Simulation summary

Task: estimate the r²SCAN result for interstitial H close to the interface of Al2O3 on the As-terminated (001) surface of GaAs (4.4 Å into the amorphous Al2O3 from interface 1, the upper As-terminated (001) face of GaAs against Al2O3, bonded to 1 O at charge +1, bonded to 1 Al at charge -1) (remark: one site in one model; one charge is only metastable; its depth differs with its charge; the same calculation in HSE06 missed its lab check).
Answer: trap energy ET − EV for the +1/-1 transition, with respect to the GaAs valence band -0.11 eV